Simulation summary

## V_O–H complex near the a-Al2O3/a-SiO2 interface, 5.2 Å deep in a-Al2O3, measured from interface 1
r2SCAN meta-GGA results
remark: one site in one model; includes a wider rearrangement of the stack; its depth differs with its charge; not checked against measurements
EB, positive when bound, relative to interstitial H 2.1 Å deep in amorphous Al2O3, EF = E_CBM of amorphous Al2O3: -0.58 eV